First-principles data

Lu(C5H5)3 in solid form, molecular crystal, space group P212121, 4 formula units per primitive cell, hypothetical packing copied from the Yb analogue; rev-vdW-DF2; Lu-C bond length (avg.) 2.632 Å; shortest C···H contact between neighbouring molecules 2.65 Å; shortest intermolecular H···H distance 2.20 Å; shortest intermolecular C···C distance 3.37 Å; shortest Lu···C contact between neighbouring molecules 3.99 Å